When In substituting for Sn (next to 4 Ge) in Sn2Ge7Si3 (space group P3m1) (25% In) is calculated with DFT-LDA, the computed gap between filled and empty levels is 0.000 eV.
When P substituting for S in a sheet of TiSTe (under +3% of biaxial strain in its plane, 1 in 12) is calculated with DFT (PBE), the computed gap between filled and empty levels is 0.000 eV.
When Ga_Te^{×} in Ga4Se3Te (space group P3m1, No. 156) (32-atom supercell) is calculated with HSE03, the computed gap between filled and empty levels is 0.000 eV.
When BP (space group P63/mmc) is calculated with rVV10, the computed gap between filled and empty levels is 0.064 eV.